DFT results

crystal & space group & theory & remark & result \\
\hline
TbCu(SO4)(OH)3 & Pnma & hybrid DFT (HSE06) & 4f levels left out & calculated minimum direct band gap 4.76 eV \\
Ag$_{4}$Au$_{3}$Ga intermetallic & Immm & DFT (r2SCAN) & - & V$_{zz}$(Ga) 1.68 ×10²¹ V/m²; asymmetry parameter η of the Ga EFG tensor 0.62; Ga NQCC (absolute value) 6.96 MHz; frequency of the uppermost Ga NQR line 3.69 MHz \\
Ni$_{4}$PtIn intermetallic & F-43m & DFT (r2SCAN) & - & G-modulus 67.1 GPa; tensile modulus 181 GPa; Poisson ratio (ν) 0.35; density ρ 11.9 g/cm3; hydrostatic bulk modulus 197 GPa; Ranganathan–Ostoja-Starzewski anisotropy index 0.10 \\
C$_{12}$H$_{13}$ClN$_{2}$O$_{3}$ & P2$_{1}$ & hybrid DFT (HSE06) & - & calculated energy gap 4.26 eV \\
calcium scandium sulfide CaSc$_{3}$S$_{4}$ & Cmmm & DFT (r2SCAN) & - & wavelength of the dip in reflectivity 470 nm; reflectivity at the dip 3 % \\
strontium cerium zirconium oxide Sr$_{2}$CeZrO$_{6}$ & P2$_{1}$/c & hybrid DFT (HSE06) & - & calculated energy gap 4.34 eV \\
francium gold hydride Fr$_{5}$AuH$_{4}$ & Immm & r²SCAN+rVV10 shifted to the HSE06 gap & - & n$_{∞}$ 1.94; optical dielectric constant 3.76; index of refraction at 589 nm 2.12; static electronic birefringence 0.016; Δn at 589 nm 0.040; energy at which direct absorption first reaches 1 per micrometre 2.27 eV \\
La$_{3}$Ru$_{3}$Ga intermetallic & Cmcm & DFT (r2SCAN) & - & average interband ε₂ between 800 and 2500 nm 41 \\